Computed values

formula, space group, case, theory, remark, result
vanadium on W's site beside O on Se's site in free-standing monolayer 2H-WSe2, -, -, rev-vdW-DF2, depends on the cell's size; such values missed their lab check, transition level above valence band (+1/0) -0.29 eV; transition level below conduction band (+1/0) 1.88 eV; transition level relative to the vacuum level (+1/0) -5.60 eV
amorphous Hf2Si2O5N2 network, -, "reaction Hf-N + H2O → Hf-OH + H-N of one molecule with one Hf-N bond, attack on Hf bonded to 5 O and 2 N at one representative 2.08 Å bond, leaving N bonded to 1 Si and 2 Hf, its other bonds at 106° and 122° to the attacked one", rev-vdW-DF2 on r2SCAN+rVV10 geometries, the same calculation in r2SCAN+rVV10 missed its lab check on reaction energies; a learned potential made the glass; other bonds change too; the search is unsure in glasses with a metal; the attacked bond doesn't fully break, "reaction energy (from the free gas and the empty glass, negative if favourable) 0.36 eV"
"substitutionally doped 2H-WS2 (P63/mmc, As on S, site fraction 6.25%, N_As = 2.3×10²¹ cm⁻³)", -, "layered bulk, neutral dopants in a periodic supercell, undoped r2SCAN+rVV10 lattice parameters, without SOC", LAK on r2SCAN+rVV10 geometries, not checked against measurements, Fermi level below the valence band edge (undoped host with as many holes in rigid bands) 0.759 eV; density of states at the Fermi level (undoped host with as many holes in rigid bands) 9.1e+21 per eV per cm³
monoclinic HfO2, P21/c, "Mg-on-Hf substitution, charge state -2, C1 symmetry", HSE06 at r2SCAN's lattice, -, mean distance from Mg to 2 O neighbours (for the defect's Mg) 2.048 Å
amorphous In-Zn oxide (In:Zn = 1:3), -, "Zn atom (with a share of the trapped electrons; neighbours O at 1.90, 1.94 and 1.99 Å; nearest metal In at 2.66 Å; 2.36 Å from the defect) at interstitial H (charge -1; as a hydroxyl; nearest metals Zn at 2.4 Å, Zn at 2.4 Å, In at 2.5 Å, In at 2.6 Å and Zn at 3.4 Å)", LAK ΔSCF on r2SCAN geometries, "not checked against measurements; a learned potential made the glass; it may ionize in a larger cell; metals trap two of the electrons, and in HSE06 such forms are almost never as stable as charge +1; without the cell's charged background, about 0.2 eV higher per unit of positive charge", core-level Zn 2p binding-energy shift (relative to its element's mean in the defect-free film) -0.54 eV
aqueous cleavage of the Si-Si bond of Si(SiH3)(PH2)(OH)-SiH3 (a cluster model of silicon with phosphorus) by F⁻, -, "microsolvated by 3 extra waters, 1 mol/L etchant, associative route", PBE0-D3(BJ)/SMD//B3LYP-D4, this method missed its lab check, "Gibbs energy of the reactant complex relative to the separated reactants (25 °C) 20.6 kJ/mol; Gibbs energy of the first transition state relative to the separated reactants (Si-F forms, 25 °C) 47.4 kJ/mol; Gibbs energy of the first intermediate relative to the separated reactants (adduct, 25 °C) 34.5 kJ/mol; Gibbs energy of the second transition state relative to the separated reactants (Si-Si breaks, 25 °C) 73.5 kJ/mol; Gibbs energy of the second intermediate relative to the separated reactants (with the bond broken and a new group on the center, 25 °C) 54.3 kJ/mol; Gibbs energy of the third transition state relative to the separated reactants (H transfer, 25 °C) 54.8 kJ/mol"
α-cristobalite SiO2(101) with 4.9 single silanols per nm², -, "C atom (in C4H12N2Si; bonded to 3 H and N; one of 4 alike) of the adsorbed product of the step O-SiH(NMe2)2* + H → O-Si(NMe2)2* + H2 (earlier: SiH(NMe2)3 binds at O-H and loses NMe2 as HNMe2), coverage 0.61 per nm²", r2SCAN on r2SCAN+rVV10 geometries, the product may have lower forms, "Bader charge of C (ground state) 0.30 e; Bader charge of C (with the core hole, counting its charge) -0.78 e; adsorbate's gain of Bader electrons with the core hole (which overstates the charge transfer) 0.08; range of the initial-state C 1s shifts over the like atoms (highest less lowest) 0.31 eV"
amorphous In-Ga-Zn oxide (In:Ga:Zn = 5:1:3), -, "Zn atom (bonded to 4 O; 3.45 Å from the defect) at an O vacancy (charge +2; the missing O was bonded to 1 Ga and 2 Zn; nearest metals Zn at 2.4 Å, Ga at 2.5 Å, Zn at 2.7 Å, Zn at 3.0 Å and Zn at 3.4 Å)", LAK on r2SCAN geometries, such values missed their lab check; a learned potential made the glass; includes a lasting rearrangement of the glass, quadrupole coupling C_Q of ⁶⁷Zn 25.8 MHz